CrF6KNi (space group P42/mmc) by GGA-PBE -> largest atom-resolved magnetic moment 2.44 μB, magnetization 0.47 T, energy gain of the FM state over the most stable alternative spin configuration 8.5 meV per magnetic atom
FeNi5 (space group R32) by r²SCAN -> largest atom-resolved magnetic moment 3.08 μB, magnetization 1.16 T, abs(P(EF)) 68 %, energy gain of the FM state over the most stable alternative spin configuration 75 meV per magnetic atom
MnNi2Sn (space group P4/mmm) by r²SCAN -> largest atom-resolved magnetic moment 3.88 μB, magnetization 0.97 T, abs(P(EF)) 13 %, energy gain of the FM state over the most stable alternative spin configuration 10 meV per magnetic atom; vs expt.: MnNi2Sn (full Heusler, Fm-3m): saturation magnetisation 0.754 T (approximate value)
Tl4Fe3Cl12 (space group I4/mmm) by r²SCAN+U+rVV10 -> largest atom-resolved magnetic moment 3.96 μB, magnetization 0.00 T, energy gain of the FM state over the most stable alternative spin configuration -161 meV per magnetic atom
barium nickel tantalate (space group P-3m1) by r²SCAN+U -> largest atom-resolved magnetic moment 1.74 μB, magnetization 0.00 T, energy gain of the FM state over the most stable alternative spin configuration -1 meV per magnetic atom
Fe2Li5O7 (space group Cc) by r²SCAN+U -> largest atom-resolved magnetic moment 3.05 μB, magnetization 0.00 T, energy gain of the FM state over the most stable alternative spin configuration -44 meV per magnetic atom
EuNi2P2 (space group I4/mmm) by GGA-PBE -> largest atom-resolved magnetic moment 6.56 μB, magnetization 0.00 T, abs(P(EF)) 0.0 %, energy gain of the FM state over the most stable alternative spin configuration -15 meV per magnetic atom
Be3Ge3Mn2 (space group P63/mcm) by r²SCAN -> largest atom-resolved magnetic moment 3.19 μB, magnetization 0.00 T, abs(P(EF)) 0.0 %, energy gain of the FM state over the most stable alternative spin configuration -111.5 meV per magnetic atom